Computed values

formula, symmetry, case, functional, remark, result
YSc3Pd8Cu4, Immm, -, DFT-r2SCAN, -, DOS near EF (about ±0.4 eV) 0.305 states/eV per atom
Ca2Pt2Hg, Immm, with the lattice vectors of Ca2Pt2Zn, DFT-PBEsol, -, DOS near EF (about ±0.2 eV) 0.429 states/eV per atom; Hill-averaged shear modulus GH 31.90 GPa; modulus of elasticity (Hill average) 87.90 GPa; Poisson's ratio (Hill) 0.378; polycrystalline longitudinal elastic wave velocity vl 3.856 km s⁻¹; shear sound speed (polycrystalline) 1.710 km s⁻¹
As2SSe2, C2/m, -, HSE06+D3(BJ), -, electron effective mass 0.17 m_0
PdCu, Pmmn, -, MS1, "doubtful: the average over energy may be far from the value at the Fermi level itself, and can even change the other way", DOS near EF (about ±0.2 eV) 0.654 states/eV per atom
ScSb3Se4Te2, Cm, -, DFT (LDA), doubtful: it includes the strain energy of another functional's geometry, ΔEf -0.5 eV/atom
Ni2AuIn, P4/mmm, "biaxial ε∥ = -0.75%, (100) plane", DFT-PBEsol, -, DOS near EF (about ±0.2 eV) 0.319 states/eV per atom; mean Fermi speed 4.024 10⁵ m/s; strain-induced change in total energy 1.295 meV atom⁻¹; mean in-plane stress σ∥ (positive = tensile) -1.835 GPa
ScCu7O12, Im-3, "biaxial ε∥ = +1.5%, (110) plane", optPBE-vdW, -, DOS near EF (about ±0.4 eV) 0.430 states/eV per atom
NbSn4S6Se4, P3m1, -, r2SCAN+D3(BJ), -, DOS near EF (about ±0.4 eV) 0.169 states/eV per atom
CdO, Fm-3m, "+2.25% uniaxial strain along [001], other dimensions held", DFT-r2SCAN, -, strain-induced change in total energy 3.939 meV atom⁻¹; axial stress under uniaxial loading (tensile positive) 4.396 GPa
ordered Pt3In0.5Al0.5, P4/mmm, -, WC, -, V/N 15 Å3/atom
ScFe5, P6/mmm, -, MACE-MPA-0 (machine-learned potential), -, lowest optical phonon frequency at Γ (imaginary shown as negative) 118.5 cm-1
Mn4NiC2As, P-6m2, -, r2SCAN+rVV10, -, ΔEf -0.1 eV/atom
ordered Ga0.8Al0.2Sb, Cm, uniaxial strain ∥ [0001]: -0.75%, PET-MAD-S 1.6 (machine-learned potential), -, V/N 29 Å3/atom
ordered FePd6Zn0.5Hg0.5, I4/mmm, nonmagnetic calculation, SOGGA11, -, computed band-gap energy 0.0 eV
C2I4O2Pt2, C2/c, -, HSE06+D3(BJ), doubtful, electron effective mass 1.68 m_0
cesium plutonyl chloride, C2/m, -, DFT-r2SCAN, doubtful: it includes the strain energy of another functional's geometry, ΔEf -2.3 eV/atom